- AsCa2PS6 (R3), (0001) biaxial strain, ε_∥ = +1%, ε_⊥ = 0: r2SCAN+D3(BJ) energy relative to the unstrained cell 1.397 meV/atom, mean in-plane stress, positive in tension 0.919 GPa
- calcium gold silicide CaAu3Si (I4mm): r2SCAN resistivity times mean free path, ρλ (along c) 13.40 10⁻¹⁶ Ω m²
- cesium lithium zinc fluoride CsLiZnF6 (P312), [11-20], [1-100] shear strain component = +3%: r2SCAN (remark: doubtful: two programs disagree under PBEsol) shortest distance from Zn to its first shell of neighbours 1.877 Å
- SSn6Te5 (P-3m1), ε_biax = -1.5% in the (10-10) plane: PET-OMat-S (machine-learned potential) (remark: without LO-TO splitting) top optical phonon 182 cm-1
- Al4SSb4Zn (R3m), [0001], [1-100] shear strain component = +1.12%: r2SCAN lowest optical phonon at the zone centre (negative if imaginary) 39.09 cm⁻¹
- strontium osmium iridium selenide SrOsIrSe6 (P312): HSE06 elastic constant C33 95.60 GPa, elastic constant C44 43.40 GPa, Poisson's ratio (Hill average) 0.307, longitudinal speed of sound in a polycrystal 4.197 km/s, transverse speed of sound in a polycrystal 2.213 km/s, elastic Debye temperature 260.4 K
- MgAuAl4 (C2/m): WC volume 17.0 Å³/atom
- barium strontium iron oxide BaSr2FeO5 (Immm): WC (remark: doubtful) energy of formation -2.56 eV/atom
- lanthanum copper oxide LaCuO3 (R-3c), -1.2% strain applied along the [11-20] axis: PBEsol calculated band gap 0.00 eV
- Mg-Y-Au compound Mg3YAu4 (P4/mmm): LDA density of states within about 0.2 eV of the Fermi level 0.422 states/eV per atom
- S3Se2TeZn6 (P3m1), ε_biax = +0.75% in the (0001) plane: HSE06 (remark: without LO-TO splitting) top optical phonon 328 cm-1
- scandium lithium indium silicide Sc3LiIn3Si2 (P-62m): PET-OMAD-S (machine-learned potential) shear modulus (Hill average) 41.76 GPa, Young's modulus (Hill average) 106.2 GPa, elastic constant C11 130.6 GPa, elastic constant C12 54.58 GPa, elastic constant C13 56.08 GPa, elastic constant C33 105.3 GPa
- GaAlN2 (R-3m), at 12 GPa: HSE06 calculated smallest direct gap 4.740 eV
- In2Al2N3Sb (Pm): r2SCAN (remark: without LO-TO splitting) top optical phonon 710 cm-1
- Be2SSe (I-42d): PBEsol elastic constant C13 59.36 GPa, elastic constant C33 144.5 GPa, elastic constant C44 74.71 GPa, Poisson's ratio (Hill average) 0.223, longitudinal speed of sound in a polycrystal 6.950 km/s, transverse speed of sound in a polycrystal 4.150 km/s
- yttrium aluminum boride YAlB (Cmcm): r2SCAN density of states within about 0.2 eV of the Fermi level 0.508 states/eV per atom, Drude plasma energy (mean over directions) 4.494 eV, resistivity times mean free path, ρλ (mean over directions) 13.45 10⁻¹⁶ Ω m²
- lanthanum rhodium nickel phosphide LaRhNiP2 (I-4m2): r2SCAN calculated band gap 0.00 eV
- Mn-Co-Ga compound MnCo4Ga3 (R-3m), ε_biax = -3.6% in the (0001) plane: PBEsol (remark: without LO-TO splitting) top optical phonon 312 cm-1
- Ag-Cu compound Ag4Cu (Fmmm): HSE12s calculated band gap 0.00 eV
- magnesium hexafluorotitanate (Fm-3m): TM calculated smallest direct gap 4.639 eV
- YIrGa5 (P4/mmm): MACE-MPA-0 (machine-learned potential) volume 18.8 Å³/atom
- MgTe (F-43m), -3.6% uniaxial strain along [001], other dimensions held: DSH calculated band gap 3.82 eV; vs measured: unstrained MgTe (zincblende, F-43m): band gap 3.4 eV (direct, low temperature)
- Mn-Fe-In compound Mn2FeIn (P4/mmm): HSE06 calculated band gap 0.00 eV
- Th2N2Se (P-3m1): M06-2X calculated band gap 4.89 eV